Calculated properties

NaFeO3 (space group R-3) was studied in DFT-r2SCAN, where its net magnetic moment equals 0.0 μB per atom. SiO2 (silicon dioxide) (space group Fd-3m) was studied in DFT-HSE06, where its net magnetic moment equals 0.0 μB per atom. Within DFT-r2SCAN, B3 beryllium sulphide is found to have a net magnetic moment of 0.0 μB per atom. Ni3BiN (space group I-4m2) was studied in r2SCAN+rVV10 (remark: the magnetic order is undecided), where its net magnetic moment equals 0.1 μB per atom. CuGaMoO5 (space group Pc) was studied in DFT-r2SCAN, where its net magnetic moment equals 0.0 μB per atom. Within DFT-r2SCAN, Be2AlO2N (space group P-3m1) is found to have a net magnetic moment of 0.0 μB per atom. LaAgMgSe3 (space group Cmcm) was studied in r2SCAN+rVV10, where its net magnetic moment equals 0.0 μB per atom. Within r2SCAN+rVV10, ZrAs2Se5 (space group C2/m) is found to have a net magnetic moment of 0.0 μB per atom.